First-principles data

At the HSE06+SOC level, holes in Sn2S3 (space group P21/m) shows a S at carrier concentration 1e+18 cm⁻³ and T = 900 K of 466 uV/K, a S at carrier concentration 1e+19 cm⁻³ and T = 900 K of 432 uV/K, a S at carrier concentration 1e+20 cm⁻³ and T = 900 K of 249 uV/K and a S at carrier concentration 1e+21 cm⁻³ and T = 900 K of 118 uV/K.